First-principles data

crystal & symmetry & case & functional & empty surface states below conduction bottom [eV] & tensile surface stress averaged over directions [N/m] \\
\hline
Cu4HfTe4 & I-42m & (101) surface, ending in half a plane of Cu over Te & r2SCAN+rVV10 & 0.15 & -0.3 \\